Computed values

Formula	Case	Method	Remark	Electric quadrupole coupling constant C_Q of the O-17 nucleus [MHz]
reduced-density amorphous InGaZnO4 (ρ = 5.53 g cm⁻³)	O atom (bonded to 2 Ga and 1 Zn; 3.21 Å from the defect) at an O vacancy (charge 0; the missing O was bonded to 1 In and 2 Ga; nearest metals Ga at 1.5 Å, In at 1.7 Å, Ga at 2.5 Å, Zn at 3.3 Å and In at 3.4 Å)	LAK on r2SCAN geometries	such values missed their lab check; a learned potential made the glass	5.63